Simulation summary

- InCl3 adsorbed on bare W(110), coverage 0.88 per nm², reacted: split into In (on W) and 3 × Cl (on W), 3 In-Cl bonds opened: r2SCAN+rVV10 shortest In_ads–W_surf bond distance 2.80 angstrom, shortest Cl_ads–W_surf bond distance 2.48 angstrom